AlB2N3 (Imm2, No. 44) by PET-OMAD-S (machine-learned potential) => Voigt–Reuss–Hill shear modulus 205.1 GPa, Young's modulus (Voigt–Reuss–Hill average) 497.1 GPa, Poisson's ratio (Voigt–Reuss–Hill average) 0.212, hardness (Vickers, empirical estimate) 30.98 GPa, polycrystalline longitudinal elastic wave velocity v_l 12.74 km s⁻¹, aggregate shear-wave velocity V_S 7.704 km s⁻¹
GdGa3O6 (R3), -2.4% uniaxial strain along [0001] by hybrid DFT (HSE06) (remark: without LO-TO splitting) => maximum zone-center phonon frequency (no LO-TO splitting) 711 1/cm
TlGa3Al2P6 (P3m1, No. 156) by DFT-PBEsol => V/N 21.3 A^3/atom
TiAuIn (P6_3/mmc, No. 194) by hybrid DFT (HSE06) => calculated energy band gap 0.00 eV
TiW2Mo2C5 (P3m1, No. 156) by DFT (r2SCAN) => DOS near E_F (about ±0.2 eV) 0.318 states/eV per atom, degree of spin polarisation around E_F 25.01 %, maximum atom-resolved spin moment 0.389 μ_B
CsZn2BO3Cl2 (R32), -1.5% biaxial strain in the (0001) plane by hybrid DFT (HSE06) => calculated lowest direct band-gap energy E_dir 5.953 eV, total energy per atom referenced to zero strain 3.249 meV atom⁻¹, half-trace of the in-plane stress tensor (compression negative) -1.475 GPa
Ir2NiPt2 (R-3m, No. 166) by DFT-PBEsol => net magnetization 0.10 μB per atom
TiNbMo6 (P4/mmm, No. 123) by DFT-PBEsol => incompressibility 247 GPa
ScPt2In (Cmcm, No. 63) by SevenNet-0 (machine-learned potential) => Voigt–Reuss–Hill shear modulus 28.90 GPa, Young's modulus (Voigt–Reuss–Hill average) 81.38 GPa, Poisson's ratio (Voigt–Reuss–Hill average) 0.408, polycrystalline longitudinal elastic wave velocity v_l 3.791 km s⁻¹, aggregate shear-wave velocity V_S 1.493 km s⁻¹, Debye temperature from elastic constants 193.6 K
KCdP (P-6m2) by PET-OMat-S (machine-learned potential) => V/N 29.2 A^3/atom
NbMo3S2Se6 (P3m1, No. 156) by DFT-PBEsol => DOS near E_F (about ±0.4 eV) 0.222 states/eV per atom
Y4Rh4PbSi3 (I4mm) by hybrid DFT (HSE06) => DOS near E_F (about ±0.4 eV) 0.427 states/eV per atom